compound; space group; functional; result
LuI3; R-3, #148; r²SCAN+rVV10; "hole mass (in the ab plane) 2.2 m_e; hole mass (along c) 0.57 m_e"
InPd2Se3; P-3m1, #164; HSE06; computed band gap 0.0 eV
Ru4InSn6; I-42m; r2SCAN; "permittivity at 633 nm (ε1) 13; permittivity at 633 nm (ε2) 15"
Ir7Zr; Fm-3m, #225; r2SCAN; volume 15 Å³/atom
Pt3MnTi2; P4/mmm, #123; r2SCAN; volume 15 Å³/atom
CuLa2AsS5; Cmc2_1, #36; r²SCAN shifted to the HSE06 gap; "refractive index at long wavelengths 3.20; electronic permittivity 10.3; refractive index at 589 nm 4.17; birefringence at long wavelengths 0.178; birefringence at 589 nm 0.318; onset of direct absorption at 1 per μm 1.70 eV"
W2MnRbO8; C2/m, #12; r²SCAN+U; largest spin moment within a sphere 3.31 μB
In3Cu3SiSe8; P-4, #81; r²SCAN with spin–orbit coupling; "valence split off energy 0.12 eV; valence spin splitting 0.00 meV; valence spin splitting coefficient α 0.15 eV Å; conduction spin splitting 0.00 meV"